With r²SCAN, we obtain for monoclinic ordered RuSb1.5P0.5 (Pm, no. 6) a C46 of -0.3 GPa. With r²SCAN, we obtain for monoclinic Ho(CH3ON)2(HCO2)3 (C2, no. 5) a C46 of 0.8 GPa. Calculations on rhombohedral indium tantalum niobium sulfide In2TaNb2S6 (R32, no. 155) with r2SCAN+rVV10 yield a C11 of 154 GPa, a C12 of 39.7 GPa, a C13 of 9.8 GPa, a C33 of 28.5 GPa, a C44 of 16.6 GPa and a C14 of 1.0 GPa. With r2SCAN+rVV10, we obtain for monoclinic C5H8N10 (P2_1, no. 4) a C44 of 10.5 GPa, a C55 of 6.5 GPa, a C66 of 5.6 GPa, a C15 of 1.2 GPa, a C25 of 1.7 GPa and a C35 of 4.4 GPa. Calculations on Ti4CoZn (P4/mmm) with r²SCAN yield a C11 of 231 GPa, a C12 of 66.2 GPa, a C13 of 105 GPa, a C33 of 163 GPa, a C44 of 99.8 GPa and a C66 of 56.3 GPa. Calculations on monoclinic barium gallium aluminum oxide BaGaAlO4 (C2, no. 5) with r²SCAN yield a C11 of 123 GPa, a C12 of 63.5 GPa, a C13 of 49.8 GPa, a C22 of 117 GPa, a C23 of 49.5 GPa and a C33 of 139 GPa. With r²SCAN, we obtain for TmCuS2 (Pnma) a C44 of 28.6 GPa, a C55 of 47.0 GPa and a C66 of 29.8 GPa. With r²SCAN, we obtain for orthorhombic Ni3Pt intermetallic (Cmcm, no. 63) a C44 of 21.7 GPa, a C55 of 66.6 GPa and a C66 of 107 GPa. With r²SCAN, we obtain for hexagonal lanthanum nickel silicide La2NiSi3 (P6/mmm, no. 191) a C11 of 208 GPa, a C12 of 50.8 GPa, a C13 of 49.7 GPa, a C33 of 154 GPa and a C44 of 64.4 GPa. With r²SCAN, we obtain for orthorhombic manganese iron phosphide MnFeP2 (Pmc2_1, no. 26) a C11 of 233 GPa, a C12 of 81.9 GPa, a C13 of 65.2 GPa, a C22 of 320 GPa, a C23 of 86.1 GPa and a C33 of 331 GPa. With r2SCAN+rVV10, we obtain for trigonal GeSiTe3 (P-31m, no. 162) a C11 of 75.3 GPa, a C12 of 32.0 GPa, a C13 of 13.8 GPa, a C33 of 35.2 GPa, a C44 of 7.1 GPa and a C15 of 4.0 GPa. Calculations on monoclinic iron cobalt arsenide Fe3CoAs4 (Pm, no. 6) with r²SCAN yield a C11 of 199 GPa, a C12 of 53.8 GPa, a C13 of 67.6 GPa, a C22 of 153 GPa, a C23 of 37.5 GPa and a C33 of 190 GPa.